Calculated properties

Compound, System, Theory, Remark, Result
amorphous In-Ga-Zn oxide (In:Ga:Zn = 2:1:1), "O atom (bonded to 1 In, 1 Ga and 1 Zn at 1.88 to 2.09 Å), defect-free, quenched sample 5", HSE06 on r²SCAN geometries, such values missed their lab check; a learned potential made the glass, ¹⁷O C_Q 5.62 MHz
amorphous In-Ga-Zn oxide (In:Ga:Zn = 1:1:2), "In atom (neighbours O at 2.09, 2.16, 2.18, 2.24 and 2.34 Å; H at 2.20 Å; nearest metal Zn at 2.91 Å; 2.09 Å from the defect) at an O vacancy holding one H (charge 0; as H on metal; the missing O was bonded to 1 In, 1 Ga and 2 Zn; nearest metals Zn at 1.9 Å, Ga at 2.0 Å, In at 2.1 Å, Zn at 2.3 Å and Zn at 3.4 Å)", HSE06 on r²SCAN geometries, not checked against measurements; a learned potential made the glass; it may ionize in a larger cell; this method's Ga and In couplings were 30 to 70% too small in two measured radicals; the isotropic part lacks core polarization; this form is never the stable one in HSE06, isotropic hyperfine interaction with the indium-115 nucleus 91.0 MHz; ¹¹⁵In A-tensor principal value (smallest by absolute value) 88.0 MHz; ¹¹⁵In hyperfine coupling tensor principal component (intermediate in magnitude) 89.0 MHz; strongest principal hyperfine coupling to the indium-115 nucleus 96.0 MHz
amorphous HfO₂ with 6.7 OH/nm², "(2,4-dimethylpentadienyl)(ethylcyclopentadienyl)ruthenium adsorbed, supercell area 1.19 nm², p_gas = 10 Pa", transition-state theory on HSE06-D3(BJ)//r²SCAN+rVV10, not checked against measurements; one patch of a glass that a learned potential made, "log10 of the equilibrium fractional coverage by the intact molecule at 250 °C, ignoring reactions -0.1"
otherwise H-saturated Si(110), "reaction SiH4(g) → SiH3* + H* (dissociative adsorption; SiH3 goes to the Ge atom and H to the Si atom) at two bonded surface atoms (bare Si and bare Ge), A = 1.25 nm² per surface cell", transition-state theory on HSE06-D3(BJ)//r²SCAN+rVV10 with a ωB97M-V cluster correction, r2SCAN+rVV10 missed its lab check on barriers, log10 of the reaction rate per free site in s⁻¹ from the gas at 1 Torr and 400 °C 0.6; log10 of the reaction rate per free site in s⁻¹ from the gas at 1 Torr and 600 °C 1.1; log10 of the reaction rate per free site in s⁻¹ from the gas at 1 Torr and 800 °C 1.5; log10 of the reaction rate per free site in s⁻¹ from the gas at 1 Torr and 1000 °C 1.7; log10(k/s⁻¹) from the adsorbed state at 400 °C 7.6; log10(k/s⁻¹) from the adsorbed state at 600 °C 8.5